Computed values

crystal, symmetry, system, functional, result
AuBiH4, Cmmm, at p = 4 GPa, LDA, density of states within about 0.2 eV of the Fermi level 0.223 states/eV per atom
Sc4Ga3AlN8, P3m1, -, PBEsol, hole mass (harmonic mean over directions) 3.477 m_e